DFT results

DFT (LDA) run on PbSeS [Ima2] (remark: doubtful: it includes the strain energy of another functional's geometry) finished: energy of mixing from PbSe2 and PbS2 in the I4/mcm structure = 14.47 meV/atom
DFT (LDA) run on In3PAs2 [I-4m2] finished: lowest optical phonon at the zone centre (negative if imaginary) = 49.47 cm⁻¹
PBEsol+DMFT run on RuWO4 [I41md] finished: theoretical band gap = 0.6 eV
DFT-HSE06 run on Ge2BiSbSe5 [Cm], +0.5% axial strain in the [100] direction finished: theoretical smallest direct gap = 0.572 eV, energy relative to the unstrained cell = 0.089 meV/atom, uniaxial stress, positive in tension = 0.233 GPa
r2SCAN+D3(BJ) run on SrGa2Ge2 [P-3m1] (remark: doubtful: it includes the strain energy of another functional's geometry) finished: energy of formation = -0.4 eV per atom
DFT-r2SCAN run on K2CdSiSe4 [I-42m] finished: lowest optical phonon at the zone centre (negative if imaginary) = 36.26 cm⁻¹
HISS run on ordered Mg0.5Zn0.5SnAs2 [I-4] finished: theoretical band gap = 1.3 eV
MACE-MPA-0 (machine-learned potential) run on LaPdPt4 [Cmmm] finished: bulk modulus = 165 GPa